[rev-vdW-DF2] Yb2CdS4 [Fd-3m]: formation energy = -1.4 eV/atom
[GGA-PBEsol] Zr2Ag [I4/mmm]: formation energy = -0.1 eV/atom